r²SCAN+rVV10 gives zinc blende GaN with Y on 25% of the cation sites (stress-free, one quasi-random Ga36Y12N48 cell) a mean qB(Ga) of 1.61 e, a mean qB(Y) of 1.97 e and a mean qB(N) of -1.70 e.
ωB97M-V/SMD//B3LYP-D4 with no outer waters predicts that the aqueous conversion of [In(C2H7NO)(H2O)4]³⁺ (octahedral, singlet, ligand bound by 1 alcohol OH and 1 amine N, protonated at coordinated alcohol O) to [In(C2H8NO)(OH)(H2O)4]³⁺ (octahedral, singlet, ligand bound by 1 alcohol OH, protonated at amine N and coordinated alcohol O) (balanced by liquid water; ligand, in any protonation state: ethanolamine) (remark: not checked against measurements) has a standard Gibbs energy change at 25 °C of 6.8 kJ mol⁻¹.
HSE06 + Boltzmann transport with a constant relaxation time predicts that TaNiGe [Pnma] (r2SCAN structure, axes b < a < c) (remark: the same calculation in r2SCAN missed its lab check on Hall coefficients for a constant mean free path; a component's sign depends on the scattering that is assumed) has an ordinary Hall coefficient for B ∥ a and ωcτ ≪ 1 at 295 K (RH < 0 for electrons) of 2.22 ×10⁻¹⁰ m³/C, a low-field Hall coefficient R0 for H ∥ b at T = 295 K of 3.01 ×10⁻¹⁰ m³/C, a 295 K low-field ordinary Hall coefficient (B along c, electrons negative, holes positive) of 1.06 ×10⁻¹⁰ m³/C and an ordinary RH at 295 K (low-field limit, directional average, negative if electron-like) of 2.10 ×10⁻¹⁰ m³/C.
r²SCAN+rVV10 predicts that the band of the antisymmetric Si-N stretch of N bonded to two C and Si (one mode per cell) at the reacting site after the step N-H* + SiMe2(NMe2)2 → N-SiMe(NMe2)2* + CH4 on β-Si3N4(0001) covered with NH2 (6.0 nm⁻²) and NH (6.0 nm⁻²) (cell area 1.5 nm²) (remark: such values missed their lab check in r2SCAN+rVV10; the product may have lower forms) has a harmonic vibrational frequency of 672 cm-1 and a harmonic vibrational frequency upon H-to-D isotopic substitution of 571 cm-1.